gas-phase reaction e + ZrI → I⁺ + Zr + 2e by r²SCAN-D4//ωB97X-D3(BJ) (remark: not checked against measurements; includes a large, rough spin-orbit shift; a ground state's spin is unsure; an atom's spin-orbit lowering may be too small) -> 0 K thermochemical limit for the reaction 14.05 eV